## Zr4N5 (I4/m), (100) surface, 3.6 Å film
PBEsol results
DOS within ~0.2 eV of EF: 0.161 states/eV per atom

## Ag2AlBO4 (I-4), (100) surface, 12.0 Å film
PBEsol results
surface energy per unit area: 1.41 J/m^2